formula  case  theory  remark  C_Q(¹⁷O) [MHz]
amorphous InGaZnO4 with a low mass density of 5.24 g cm⁻³  O atom (bonded to 1 In and 2 Zn at 1.91 to 2.01 Å), defect-free, quenched sample 6  LAK on r²SCAN geometries  such values missed their lab check; a learned potential made the glass; the sign means little, as η is near 1  -4.31